Computed values

With DFT (r2SCAN), we obtain for tetragonal Ba2CaAu4Sn3 [P-4m2, No. 115] a permittivity at 633 nm (ε1) of 0.07 and a permittivity at 633 nm (ε2) of 20. Calculations on cubic La6Mg22Al [Fm-3m, No. 225] with DFT (r2SCAN) yield a permittivity at 633 nm (ε1) of -16 and a permittivity at 633 nm (ε2) of 18.